Task: estimate the r²SCAN result for Cr2O3 (chromium oxide) (space group R-3c, #167).
Answer: net magnetic moment μ 0.00 Bohr magnetons per atom

Q: What does r²SCAN give for Ti2AgN (titanium silver nitride) (space group P-3m1, #164)?
A: The net magnetic moment μ is 0.00 Bohr magnetons per atom.